We ran DFT-r2SCAN on the non-dissociated screw dislocation in zinc(II) sulfide in F-43m, #216 (Burgers vector 1/2⟨110⟩, line along ⟨110⟩, core structure: shuffle set, in the middle of a six-membered ring, dipole array with cores 19 Å apart) (remark: not checked against measurements) and found that its d_min(Zn-S) at the core is 2.28 angstrom and its max. Zn-S bond length (dislocation core) is 2.53 angstrom.